crystal, space group, system, method, result
HfBi, "P2_13, #198", -, r2SCAN, lowest optical-branch frequency at the BZ center (negative for an imaginary mode) 70.48 1/cm
Mn3Hg3S4Te2, "P3m1, #156", on the lattice of Zn3Hg3S4Te2, r2SCAN, density of states within about 0.4 eV of the Fermi energy 0.096 states/eV per atom; spin polarisation of the electronic states near the Fermi level -35.10 %; highest spin magnetic moment among all atomic sites 4.447 Bohr magnetons
Ti5Mo3C2N2, "C2, #5", -, AM05, density of states within about 0.4 eV of the Fermi energy 0.635 states/eV per atom
Zr2AgNi3In2, P-4m2, +3% uniaxial strain along [001], r2SCAN, density of states within about 0.2 eV of the Fermi energy 0.639 states/eV per atom; strain energy Es 2.766 meV atom⁻¹; uniaxial normal stress (compression negative) 1.965 GPa
InGa2, "I4/mmm, #139", -, HSEsol, calculated bandgap 0.00 eV
Rb4Mn2O5, "C2/c, #15", -, PBE+U, magnetization M 0.73 Bohr magnetons per atom
TaPt7, "C2/m, #12", -, r2SCAN, density of states within about 0.2 eV of the Fermi energy 0.697 states/eV per atom
C22F14, "P2_1/c, #14", -1% biaxial strain in the (010) plane, r2SCAN+rVV10, effective mass of electrons 1.90 m_0